Computed values

* bare Cu(111) slab, reaction Hthd → C11H19O2* + H* (by C-H scission; Hthd = 2,2,6,6-tetramethyl-3,5-heptanedione (enol)), 1.48 nm² slab cell, gas phase at 10 Pa: transition-state theory on r²SCAN+rVV10 (remark: this method missed its lab check on sticking probabilities; assumes that the H is carried off; with estimated vibrations) log10(r_net / s⁻¹) per site at 150 °C, competing reactions neglected -2.7, log10(r_net / s⁻¹) per site at 250 °C, competing reactions neglected -2.2, log10(r_net / s⁻¹) per site at 350 °C, competing reactions neglected -1.8, log10(r_net / s⁻¹) per site at 450 °C, competing reactions neglected -1.5
* tetragonal perovskite lead titanate, Ti-site Ge, chemical potentials referenced to the elemental phases: r²SCAN with HSE06 band edges (remark: not checked against measurements) E_form (E_F at midgap) 5.03 eV, defect charge state q (E_F at midgap) 0.00 e
* p(2×2) asymmetric-dimer structure of clean Ge(100), reaction Ge2H6 → GeH3* + GeH3*, 1.28 nm² surface unit cell: r²SCAN+rVV10 (remark: not checked against measurements; other bonds change too) energy change of reaction from isolated reactants to adsorbed products -0.50 eV
* amorphous In-Zn-O with In:Zn = 1:1, O atom (bonded to 3 In; 2.07 Å from the defect) at interstitial H (charge +1; as a hydroxyl; nearest metals Zn at 2.3 Å, Zn at 2.5 Å, In at 2.7 Å, Zn at 2.7 Å and In at 2.9 Å): r2SCAN meta-GGA (remark: not checked against measurements; a learned potential made the glass; includes a lasting rearrangement of the glass; without the cell's charged background, about 0.2 eV higher per unit of positive charge; with the core hole its sign may differ) O 1s XPS binding energy shift (initial-state approximation) referenced to the mean of all O sites in the defect-free film 0.06 eV, initial-state O 1s core-level binding energy shift relative to the same atom in the defect-free structure -0.02 eV
* SiO2 on biaxially strained Si0.75Ge0.25(001) (in-plane lattice constant of Si), Si dangling bond (backed by two Si and one Ge, a model of the Pb1 centre) near the interface, 1.0 Å into the Si0.75Ge0.25 from interface 1, total charge 0, reaction: Si-H + HF → Si-F + H2: r2SCAN meta-GGA (remark: one path at one site in one model; the products have a lower arrangement; not checked against measurements) energy of the final configuration relative to an isolated uncharged passivated centre and one HF molecule in vacuum -0.10 eV
* am-InGaZnO4 with a surface OH concentration of 6.9 per nm², C atom (in C3H8AlO2; bonded to 3 H and C; one of 2 alike) of the adsorbed product of the step O-AlMe(OiPr)* + H2O → O-Al(OH)(OiPr)* + CH4 (earlier: AlMe2(OiPr) monomer binds at O-H and loses Me as CH4), 0.86 nm⁻² coverage: HSE06 ΔSCF on r²SCAN+rVV10 geometries (remark: not checked against measurements; one small patch, and a learned potential made the glass; the surface is metastable, as it has a lower form; the product may have lower forms) chemical shift of the C 1s binding energy against C with 3 H and one C as neighbours in the free AlMe2(OiPr) molecule -0.49 eV
* amorphous indium gallium zinc oxide with an atomic ratio of In:Ga:Zn = 2:2:1, O atom (bonded to 2 In and 1 Ga; to 3 In and 1 Ga without the defect; 3.47 Å from the defect) at interstitial H (charge +1; as a hydroxyl; nearest metals In at 2.6 Å, In at 2.8 Å, In at 2.9 Å, In at 3.0 Å and Ga at 3.1 Å): LAK on r²SCAN geometries (remark: such values missed their lab check; a learned potential made the glass) ¹⁷O quadrupolar coupling constant C_Q 4.45 MHz
* H2SO4-aided reaction of Si(NH2)2(OH)-NHSiH3 (SiN cluster model) with liquid water to break the Si-N bond, 3 additional explicit water molecules, 1 M preassociated etchant, associative pathway: ωB97M-V/C-PCM//B3LYP-D4 (remark: this method missed its lab check) ΔG(INT4) vs. separated reactants (adduct, 25 °C) -48.6 kJ/mol, free energy of TS5 (Si-N bond breaking) at 25 °C with respect to the separated reactants -45.5 kJ/mol, G(product complex) − G(separated reactants) at 25 °C -133.7 kJ/mol
* gaseous Cu(nacnac)(NH3), nacnac: N,N'-dimethyl-2,4-pentanediiminato: PBE0-D3(BJ) dipole moment 4.64 D, HOMO energy level -4.50 eV, calculated energy difference between the LUMO and the HOMO 3.69 eV, zero-point vibrational energy 606.5 kJ/mol, standard molar entropy S°_m(298 K) 518 J/(mol K), strongest IR band position (harmonic) 1541 1/cm
* TiN(111) with a complete O monolayer at the would-be N positions and 1/3 ML of H bound to O, C atom (bonded to H, O and C, and to Ti of the surface) of intact adsorbed benzaldehyde, 1.08 nm⁻² coverage: r²SCAN ΔSCF on r²SCAN+rVV10 geometries (remark: its lab check passed, but had no case like this; an idealized termination; a bond of the surface opens) C 1s binding energy (referenced to the Fermi level, calibrated to one measured line) 284.94 eV
* gaseous Mg(allyl)2, name: bis(allyl)magnesium: binary-encounter-Bethe (BEB) theory on Hartree-Fock orbitals with an ωB97M-V threshold (remark: not checked against measurements) peak total electron-impact ionisation cross-section 18.0 Å², E(σ_max) for electron-impact ionization 68 eV
* freestanding (211)-oriented antipolar Pbca HfO2 thin film with a thickness of 2 cation layers, clean slab, indexed to a 10.0 × 5.2 × 5.0 Å bulk cell: r²SCAN+rVV10 (remark: not checked against measurements) surface stress σ_s parallel to the 7.25 Å side of the cell (+ tensile, − compressive) 4.07 N/m, tension-positive surface stress at right angles to the cell's 7.25 Å side 3.88 N/m, unsigned shear surface stress along the cell's 7.25 Å side 0.24 N/m